Computed values

Within harmonic transition-state theory on rev-vdW-DF2, the reaction Rh(EtCp)* + O* → Rh(cyclo[C(CHCH3)CHCHCHCH])* + OH* on Rh(100) (remark: this method missed its lab check on barriers; an adsorbate's ring lies on the surface, and has nearly left its metal; the barrier may be too low, as DFT didn't follow the whole path) is found to have a lg(k$_{rev}$/s⁻¹) at 300 °C, site-normalised, unit coverages of 0.5.
Within harmonic transition-state theory on optB88-vdW//rev-vdW-DF2, Si$_2$H$_6$* → SiH$_3$SiH$_2$* + H* on the Ni-terminated (100) surface of δ-Ni$_2$Si (b < a < c setting) with 5.7 CO/nm² preadsorbed (1.05 nm² of surface per periodic cell) (remark: the same calculation in rev-vdW-DF2 missed its lab check on clean surfaces' barriers; the layer rearranges into a higher form than its reference, and a lower one may exist) is found to have a lg(k$_{rev}$/s⁻¹) at 300 °C, site-normalised, unit coverages of 9.3.
the reaction Ir(EtCp)(cod)* + O* → Ir(cyclo[CH2CH2CHCHCH2CHCHCH])(EtCp)* + OH* on Ir(100) (cod: 1,5-cyclooctadiene) was studied in harmonic transition-state theory on RPBE//rev-vdW-DF2 (remark: an adsorbate's ring lies on the surface, and has nearly left its metal), where its lg(k$_{rev}$/s⁻¹) at 300 °C, site-normalised, unit coverages equals -10.6.
Within harmonic transition-state theory on r2SCAN+rVV10//rev-vdW-DF2, the reaction Si3H8* → SiH3SiH2* + SiH3* on Ni/Si-terminated NiSi(111) precovered with 1.9 dmap per nm² (1.54 nm² cell, dmap: 1-dimethylamino-2-propoxide) (remark: the same calculation in rev-vdW-DF2 missed its lab check on clean surfaces' barriers; the layer has a lower arrangement that the search missed; getting through the layer probably has a higher barrier; only an estimate, as no saddle converged) is found to have a lg(k$_{rev}$/s⁻¹) at 300 °C, site-normalised, unit coverages of -4.4 and a log₁₀ of the reaction probability per gas-surface collision at 300 °C, without blocking by the layer of -4.9.
Within harmonic transition-state theory on r2SCAN+rVV10//rev-vdW-DF2, the elementary step HCOOH* → HCO* + OH* over Ru(10$\bar{1}$5) at an (EtCp) precoverage of 1.8 per nm² (1.69 nm² of surface per periodic cell) (remark: the same calculation in rev-vdW-DF2 missed its lab check on clean surfaces' barriers) is found to have a lg(k$_{rev}$/s⁻¹) at 300 °C, site-normalised, unit coverages of 0.0.
Within harmonic transition-state theory on optB88-vdW//rev-vdW-DF2, Al(C$_2$H$_5$)$_2$I* → Al(C$_2$H$_5$)$_2$* + I*, Al/Cu-terminated θ-CuAl$_2$(101) (remark: the same calculation in rev-vdW-DF2 missed its lab check on barriers; no saddle was found on the path) is found to have a lg(k$_{rev}$/s⁻¹) at 300 °C, site-normalised, unit coverages of 13.1 and a log₁₀ of the surface reaction probability per collision from the gas phase at 300 °C of 0.0.
Within harmonic transition-state theory on rev-vdW-DF2, the reaction H2* → 2 H* on Mo(321) precovered with 2.4 acac per nm² (1.67 nm² cell, acac: acetylacetonate) (remark: this method missed its lab check on clean surfaces' barriers) is found to have a lg(k$_{rev}$/s⁻¹) at 300 °C, site-normalised, unit coverages of 3.7 and a log₁₀ of the reaction probability per gas-surface collision at 300 °C, without blocking by the layer of 0.0.
Within harmonic transition-state theory on RPBE//rev-vdW-DF2, the reaction AlH(CH3)2* → Al(CH3)2* + H* on Al-terminated RuAl(100) precovered with 6.5 CH3 per nm² (1.07 nm² cell) (remark: the layer rearranges into a higher form than its reference, and a lower one may exist; an adsorbed state may be short-lived; the barrier may be too high, as the path starts above the reactants' lowest state) is found to have a lg(k$_{rev}$/s⁻¹) at 300 °C, site-normalised, unit coverages of 4.3.